{"formula": "BaSrSi4", "sg": "P2/m", "xc": "PET-MAD-S 1.6 (machine-learned potential)", "B0 [GPa]": 52}